DFT results

Q: What does DFT (r2SCAN) give for antiperovskite AlFe3C (uniaxial [001] strain of +1.5%)?
A: The mean density of states in a window of roughly ±0.2 eV centred on E_F is 0.727 states/eV per atom, the spin polarisation of the electronic states near the Fermi level is -27.06 % and the largest on-site spin moment is 1.996 μB.

Task: estimate the DFT (PBEsol) result for Mn2CoCuSb2 [P-4m2].
Answer: mean density of states in a window of roughly ±0.2 eV centred on E_F 0.285 states/eV per atom, spin polarisation of the electronic states near the Fermi level 88.38 % and largest on-site spin moment 3.586 μB

Q: What does DFT (LDA) give for In2GaSeS3 [P3m1] (at 4.5 GPa)?
A: The mean density of states in a window of roughly ±0.2 eV centred on E_F is 0.443 states/eV per atom.

Task: estimate the DFT (PBE) result for VO2(R) (+1% biaxial strain in (001), no Poisson relaxation) (remark: doubtful).
Answer: mean density of states in a window of roughly ±0.2 eV centred on E_F 0.870 states/eV per atom